DFT results

## ordered SnS1.75Se0.25 (Pm, No. 6), uniaxial [100] strain of +1.5%
HSE06@PBE results
calculated VBM–CBM gap: 1.43 eV